{"formula": "LiCu3BeSi2SeS6", "sg": "Cc", "case": "(010) surface, slab: large", "xc": "the study of adsorption in HSE06+D4 (starting from r2SCAN's structures)", "remark": "at this coverage", "H adsorption energy (HSE06+D4) [eV]": -0.06}
{"formula": "monoclinic Pt8PTe7", "sg": "No. 8", "case": "(001) slab", "xc": "the study of adsorption in HSE06+D4 (starting from r2SCAN's structures)", "H adsorption energy (HSE06+D4) [eV]": -0.32}
{"formula": "CaHf4Mo4Sn3B12", "sg": "P-3m1", "case": "(0001) surface", "xc": "the study of adsorption in HSE06+D4 (starting from r2SCAN's structures)", "H adsorption energy (HSE06+D4) [eV]": 0.51, "adsorption energy E_ads of CO calculated using HSE06 with the D4 dispersion correction [eV]": -0.57, "E_ads(H) − E_ads(CO) (HSE06+D4) [eV]": 1.08}
{"formula": "Hf3Nb6C8", "sg": "P-31m", "case": "(11-22) surface", "xc": "the study of adsorption in HSE06+D4 (starting from r2SCAN's structures)", "H adsorption energy (HSE06+D4) [eV]": -0.82, "N adsorption energy (HSE06+D4) [eV]": -1.95, "difference in adsorption energies ΔE_ads(H) − ΔE_ads(N) from D4-corrected HSE06 [eV]": 1.13}